GFN1-xTB (tight binding) run on B₄P₂AsSb (Pmm2), -1% [001] uniaxial strain finished: calculated electronic band gap = 1.10 eV
HSE06 run on ScGa5N6 (P3m1) finished: calculated electronic band gap = 3.53 eV
LDA run on WMoSTe₃ (P3m1) finished: calculated electronic band gap = 0.22 eV
PBE+D3(BJ) run on In₄AlP₂As₃ (C2) finished: calculated electronic band gap = 0.52 eV
RPBE run on chalcopyrite MgSiP₂ finished: calculated electronic band gap = 1.36 eV [observed: band gap 2.03 eV (chalcopyrite, 298 K, pseudodirect, E perpendicular to c, photoconductivity)]
rSCAN run on Fe₂Sb (P4/nmm) (remark: not the ground state) finished: calculated electronic band gap = 0.00 eV
GW (G0W0@PBE) run on monoclinic HfO₂, at 9 gigapascals finished: calculated electronic band gap = 6.06 eV [observed: HfO2 (monoclinic, P21/c) at ambient pressure: band gap 6.0 eV (approximate)]
PBE run on ScSb (Fm3̄m), constrained to the ScSe lattice finished: calculated electronic band gap = 0.00 eV
PBEsol run on CdZnIn₄O₈ (F4̄3m) finished: calculated electronic band gap = 1.06 eV
PBEsol run on CuAlCr₄S₈ (F4̄3m), at 9 gigapascals finished: calculated electronic band gap = 0.00 eV
HSE06 run on MgSnSiO₅ (Amm2), +1.6% [001] uniaxial strain finished: calculated electronic band gap = 4.00 eV
HSE06@PBE run on CaCl2-type CaBr2 (Pnnm), +1% uniaxial strain along [010] finished: calculated electronic band gap = 5.94 eV
r2SCAN+rVV10 run on ScBN₂ (P6̄2m), constrained to the AlBN₂ lattice finished: calculated electronic band gap = 0.31 eV
PBEsol run on SnSrHf₂O₆ (Amm2) finished: calculated electronic band gap = 3.34 eV
PBE run on PdAu₂ (Cmcm) finished: calculated electronic band gap = 0.00 eV
LDA run on HfZrN2 (Amm2) finished: calculated electronic band gap = 0.00 eV
HSE06@PBE run on Ga3P2As (P3m1), on the lattice of Al3P2As finished: calculated electronic band gap = 1.99 eV
HSEsol run on MgZn₅Se₃Te₃ (P3m1), constrained to the CdZn₅Se₃Te₃ lattice finished: calculated electronic band gap = 1.54 eV
GW (G0W0@PBEsol) run on cubic SrZrO₃ (Pm3̄m) finished: calculated electronic band gap = 5.06 eV
HSE06 run on SnSi₅Ge₆ (Pmm2), -1.5% [100] uniaxial strain (remark: doubtful: the step to a band edge, which was taken from another method's bands, may not hold here) finished: calculated electronic band gap = 0.71 eV
HSE06@PBE run on LaY2LuO6 (P3m1), +4.5% uniaxial strain along [0001], other dimensions held finished: calculated electronic band gap = 5.73 eV
HSE06 run on wolframite-type ScTaO4 (P2/c), -4.5% biaxial strain in the (001) plane finished: calculated electronic band gap = 5.69 eV
rev-vdW-DF2 run on SnGeTe₄ (P3̄m1) finished: calculated electronic band gap = 0.00 eV
HSE06 run on InAlO₃ (R3c) finished: calculated electronic band gap = 3.86 eV
HSE06 run on Cd₂SSe (P4̄m2) finished: calculated electronic band gap = 1.68 eV
PBE run on HgZn4Se3Te2 (R3m) finished: calculated electronic band gap = 0.00 eV
LDA run on TaNbC₂ (P3̄m1) finished: calculated electronic band gap = 0.00 eV
HSE06@PBE run on Al₃B₅N₈ (Pm) finished: calculated electronic band gap = 2.80 eV
LDA run on BiAsPI (P3m1), constrained to the BiSbPI lattice finished: calculated electronic band gap = 0.00 eV
PBEsol run on ZnSnO3 (C2/m), +4.5% uniaxial strain along [001] finished: calculated electronic band gap = 0.65 eV [observed: ZnSnO3 (phase not stated): band gap 3.5 eV (1e+20 carriers per cm³)]
PBEsol run on Ta₃Nb₂C₅ (C2/m) finished: calculated electronic band gap = 0.00 eV
optB88-vdW run on TiCoSi (P6̄2m), +0.75% [0001] uniaxial strain finished: calculated electronic band gap = 0.00 eV